{"formula": "zirconium vanadate", "sg": "R-3m, rhombohedral", "xc": "r2SCAN+U", "crystallographic density Dx [g/cc]": 2.55, "formation energy ΔEcp relative to the most competing phases [meV per atom]": -38, "observed": "ZrV2O7 (cubic, Pa-3): density = 3.0223 g/cm³ (ceramic, 300 K, XRD Rietveld refinement)"}
{"formula": "ThZnSbN", "sg": "P4/nmm", "xc": "HSE", "calculated band gap Eg [eV]": 0.46}
{"formula": "sulvanite Cu3VS4", "xc": "r²SCAN", "compression modulus [GPa]": 47}
{"formula": "Rb2CuRhBr6", "sg": "I4/m, tetragonal", "xc": "HSEsol", "mean atomic volume [A^3/atom]": 27.1}
{"formula": "AgCl5", "sg": "R3m, rhombohedral", "xc": "GGA-PBE", "ΔHf [eV per atom]": -0.17}
{"formula": "NiV3S6", "sg": "C2/m, monoclinic", "xc": "r²SCAN", "mean atomic volume [A^3/atom]": 17.2}
{"formula": "ScIBr", "sg": "P6_3mc, hexagonal", "xc": "r2SCAN+rVV10", "ΔHf [eV per atom]": -1.52}
{"formula": "double perovskite barium yttrium ruthenate", "xc": "r2SCAN+rVV10", "ΔHf [eV per atom]": -2.82}
{"formula": "ScAlSe3", "sg": "C2/m, monoclinic", "xc": "r²SCAN", "magnetization M [μ_B/atom]": 0.00}
{"formula": "Tl2Cu2SnSe4", "sg": "Ibam, orthorhombic", "xc": "r2SCAN+rVV10", "compression modulus [GPa]": 35}
{"formula": "Ta2WRu5B2", "sg": "P4/mbm, tetragonal", "xc": "r²SCAN", "mean atomic volume [A^3/atom]": 13.1}
{"formula": "BiPt2Te3", "sg": "P-3m1", "xc": "r2SCAN+rVV10", "mean atomic volume [A^3/atom]": 25.4}